Computed values

Crystal & Space group & Case & Functional & Remark & Activation energy for migration along [100] neglecting zero-point energy [eV] & Diffusion barrier along [100] with r2SCAN zero-point correction [eV] \\
\hline
ZrSi2 & Cmcm & Cl migration by the interstitial mechanism, at rest Cl takes a site of Si and pushes that atom out & r2SCAN+rVV10 on rescaled r2SCAN geometries & not checked against measurements; reaching this path from the most stable site may cost more & 1.17 & 1.16 \\